First-principles data

| Crystal | System | Functional | Remark | Quadrupole coupling C_Q of ¹⁷O [MHz] |
|---|---|---|---|---|
| amorphous form of Ga2O3 | O atom (bonded to 3 Ga; 2.86 Å from the defect) at interstitial H (charge -1; as H on metal; nearest metals Ga at 1.5 Å, Ga at 2.5 Å, Ga at 2.8 Å, Ga at 3.0 Å and Ga at 3.2 Å) | HSE06 on r²SCAN geometries | such values missed their lab check; a learned potential made the glass; usually not the lowest form at this charge; includes a lasting rearrangement of the glass | 6.83 |